First-principles data

amorphous Ga2O3, O atom (neighbours Ga at 1.82 Å (which has 4 O), Ga at 1.83 Å (4 O), Ga at 1.85 Å (4 O)), defect-free, quenched sample 3, 1 eV broadening, energy scale calibrated to ZnO's measured peak by r2SCAN with half a core hole (remark: such values missed their lab check; a learned potential made the glass) → leading-edge position of the O K-edge XAS at σ_abs = 0.25 Mb 533.96 eV, normalized first moment of the O K-edge XAS spectrum over 528–548 eV 539.81 eV, oxygen K-shell absorption peak energy E_p (only peak) 539.1 eV